Simulation summary

1. O5WZr (Pm), (100) plane strained biaxially by -4.5%: DFT (PBEsol) lattice constant a 3.975 Å, lattice constant b 3.610 Å, lattice constant c 6.262 Å, density 6.598 g/cm³, mean distance to the nearest neighbour 1.866 Å, shortest distance from O to its first shell of neighbours 1.774 Å
2. Mo3S8W (Pmm2), (010) plane strained biaxially by -2.4%: GFN1-xTB (tight binding) (remark: doubtful: it relaxed to a cell whose proportions differ from the given one's by over 8%) volume 16.9 Å³ per atom
3. CdZn3S2Se2 (R3m), +2.4% biaxial strain in the (11-20) plane, other dimensions held: DFT (PBEsol) (remark: doubtful) static dielectric constant 10.8
4. CGaLi (F-43m): PET-OMAD-S (machine-learned potential) formation energy 0.11 eV per atom
5. CoMoNi2 (F-43m): DFT (PBEsol) volume 11.5 Å³ per atom
6. Hf3O8Zr (Amm2), +1.6% strain applied along the [100] axis: GW (G0W0 from PBEsol) calculated smallest direct gap 6.134 eV
7. GeSi3 (R3m), (0001) plane strained biaxially by -2%: DFT (r2SCAN) calculated band gap 0.53 eV
8. CGa2S (P3m1), (0001) plane strained biaxially by +3%: PET-OMAD-S (machine-learned potential) lowest optical phonon at the zone centre (negative if imaginary) 101.5 cm⁻¹
9. CaSe2SnTe, two-dimensional (2D) nanosheet: PET-OMat-S (machine-learned potential) (remark: doubtful: it includes the strain energy of another functional's geometry) formation energy -0.65 eV per atom
10. GeSSe, sheet, on the lattice of SnSSe: DFT (PBE) mean electron effective mass 0.35 electron masses
11. Sn3CGe2 (I-4m2): DFT (LDA) formation energy 0.49 eV per atom
12. Ag2PbS4Sn (C2/m): DFT (PBEsol) shortest distance from Ag to its first shell of neighbours 2.630 Å, longest distance from Ag to its first shell of neighbours 2.727 Å
13. Cu2InScO4 (P-3m1): DFT (PBEsol) shear modulus (Hill average) 41.57 GPa, Young's modulus (Hill average) 113.6 GPa, elastic constant C11 195.9 GPa, elastic constant C12 74.98 GPa, elastic constant C13 109.3 GPa
14. MnS2Zn (Cm), (010) plane strained biaxially by +1%: DFT (LDA) largest spin moment on one atom 3.823 μB
15. InS, two-dimensional (2D) nanosheet: rSCAN calculated band gap 2.31 eV
16. O5Ta2 (Cmmm), +3% axial strain along [100] at fixed cross-section: DFT (PBE) (remark: doubtful) mean electron effective mass 0.42 electron masses
17. AlLi2Rh (F-43m): rev-vdW-DF2 density of states within about 0.2 eV of the Fermi level 0.340 states/eV per atom, mean Fermi velocity 7.693 10⁵ m/s
18. CNbTa (P-3m1), (11-20) plane strained biaxially by +1.5%: DFT (PBE) energy relative to the unstrained cell 9.198 meV/atom, mean in-plane stress, positive in tension 6.874 GPa
19. Li8SrMgB4O12 (P2/m): MACE-MPA-0 (machine-learned potential) volume 10.2 Å³ per atom
20. Ba2GaO6Sb (P4/mmm): DFT (r2SCAN) shear modulus (Hill average) 99.48 GPa, Young's modulus (Hill average) 243.5 GPa, elastic constant C11 290.9 GPa, elastic constant C12 100.0 GPa, elastic constant C13 92.71 GPa
21. VSn2 (P6422), +3.6% uniaxial strain along [0001]: PW91 calculated band gap 0.00 eV
22. HgS2Se2Zn3 (Pmm2): Stillinger-Weber (force field) (remark: without LO-TO splitting) highest zone-center phonon frequency 435 cm⁻¹
23. cubic O3PbZr: CHGNet 0.3.0 (machine-learned potential) (remark: without LO-TO splitting) highest zone-center phonon frequency 440 cm⁻¹
24. AlBN3Sc (P3m1): DFT (PBEsol) calculated band gap 0.27 eV